Computed values

DFT (PBEsol) run on Ti3Pt3Ge2Si (space group P-62m) (remark: doubtful: the average over energy may be far from the value at the Fermi level itself, and can even change the other way) finished: electronic density of states near the Fermi level (within about 0.4 eV) = 0.656 states/eV per atom